First-principles data

crystal  symmetry  system  functional  remark  ionization energy [eV]
RbKBi2O4  C2  (100) surface, 9.8 Å film  HSE06 hybrid DFT  -  5.70
(0 1 0)-oriented Ti2UO6 surface  C2/m  slab thickness = 7.5 Å  EV93  -  3.28
(1 0 0)-oriented perovskite HfSrS3 surface  Pnma  slab thickness = 10.6 Å  HISS+SOC  -  7.05
NbOBr2  -  In incorporated on the Nb sublattice in a sheet, on 1 of 8 sublattice sites  HISS+SOC  -  6.58
PtTeSe4  -  sheet  DFT (PBEsol)  -  5.20
(1 1 0)-oriented WLiNa3O5 surface  P-1  slab thickness = 8.7 Å  GAM  -  4.82
(11-20)-oriented Ga3InAsSb3 surface  R3m  slab thickness = 10.8 Å  HISS  doubtful: this k-mesh is coarse for a metal  5.17
(1 0 0)-oriented MoCa2O5 surface  C2  slab thickness = 12.9 Å  DFT-LDA  -  5.64